DFT results

Compound & Symmetry & Case & Method & Remark & Work function φ [eV] & measured \\
\hline
ruthenium cobalt silicide (RuCoSi$_2$) & P2$_1$ & (100) slab, slab thickness = 13.8 Å & r2SCAN meta-GGA & doubtful & 4.46 & - \\
FeB-type TiSi & Pnma & (001) surface, 5.0 Å film & vdW-DF-C09 & - & 4.17 & - \\
Mn-Fe-Pt-Ga compound MnFePtGa & F$\bar{4}$3m & (110) slab, slab thickness = 8.5 Å & DFT (PBE) & - & 4.69 & - \\
WAl5 & P6322 & (10-10) surface, 12.8 Å film & revPBE & - & 3.83 & - \\
Fe-Co compound Fe$_3$Co & - & thin film exposing the (010) face, ≈8-Å-thick layer, film plane {110} in the underlying cubic frame & DFT-LDA & - & 4.83 & - \\
ordered Zr$_{0.5}$Ti$_{0.5}$Si & Pmn2$_1$ & (010) slab, slab thickness = 6.7 Å & DFT (PBEsol) & - & 2.74 & - \\
Ag-Al compound Ag$_2$Al$_3$ & - & thin film exposing the (001) face, with a thickness of about 10 Å, orientation given in the ordered crystal's own axes & DFT (PBE) & - & 4.15 & - \\
strontium (Sr) & - & thin film exposing the (311) face, roughly 8 Å in thickness, outermost Sr sites occupied by Pb & HSE06 hybrid DFT & doubtful: the step to a band edge, which was taken from another method's bands, may not hold here & 2.71 & - \\
C11b tungsten disilicide & - & (110) slab, slab thickness = 6.8 Å & DFT (PBEsol) & - & 4.43 & WSi2 (I4/mmm): work function 4.7 eV (approximate mid-value of reported values) \\
HfSbCl & P3m1 & 2D sheet, 1 layer thick & PBE+D3(BJ) & doubtful & 3.90 & - \\
cadmium nickel selenide (CdNiSe$_2$) & R3m & (11$\bar{2}$0) slab, slab thickness = 8.2 Å & DFT (PBE) & - & 5.03 & - \\
CuGaO2 & - & sheet & MS2 & doubtful & 4.78 & - \\